First-principles data

the gas-phase reaction La(NMe2)3 → La(NMe2)2 + NMe2 was studied in PBE0-D3(BJ), where its length of the La-N bond to the dissociating ligand before dissociation equals 2.275 angstrom, its total Mayer-Wiberg bond order to the leaving ligand equals 0.96, its compliance-based force constant of the bond that breaks equals 180 N/m, its net Bader charge on the leaving group in the reactant equals -0.67 e and its D_e to unrelaxed fragments equals 336 kJ/mol.
Within PBE0-D3(BJ), the gas-phase reaction La(NCO)3 → La(NCO)2 + NCO is found to have a length of the La-N bond to the dissociating ligand before dissociation of 2.271 angstrom, a total Mayer-Wiberg bond order to the leaving ligand of 0.83, a compliance-based force constant of the bond that breaks of 187 N/m, a net Bader charge on the leaving group in the reactant of -0.74 e and a D_e to unrelaxed fragments of 508 kJ/mol.